| Crystal | Space group | Theory | Remark | Top optical phonon [cm-1] |
|---|---|---|---|---|
| S3 Sn1 Te1 Zr1 | #156 | rVV10 | without LO-TO splitting | 304 |